formula, symmetry, case, theory, result
LaZnSi, P63/mmc, "neutral La vacancy (site 2 of 2), 36-atom cell", r²SCAN, "avg. 1NN radial relaxation around the defect (+ outward, − inward) 0.023 Å; largest host-atom relaxation distance 0.107 Å"
Ge₇C, "Imm2, orthorhombic", "neutral V_{Ge} center (site 1 of 7), in the germanium-rich limit, using a cell of 32 atoms", PET-MAD-S 1.6 (machine-learned potential), ΔEf 2.03 eV
YScCSe, P-3m1, "As substituting for C (next to 6 Sc), 1 in 8", HSE06, electronic density of states near the Fermi level (within about 0.4 eV) 0.131 states/eV per atom
Ga5AlP4Sb2, Pmm2, "Se substituting for Sb, 1 in 8", HSE06, computed max. energy gap near EF 0.966 eV; computed HOMO-LUMO energy gap ΔEHL 0.000 eV